First-principles data

- Sn at the Σ5 (001) twist grain boundary in bcc Mo, substituting for Mo, 1.01 solute atoms per nm²: DFT (r2SCAN) closest Sn-Mo approach 2.76 Å, q_Bader(Sn solute) -0.18 e, change in grain boundary normal expansion with respect to the clean boundary 0.05 Å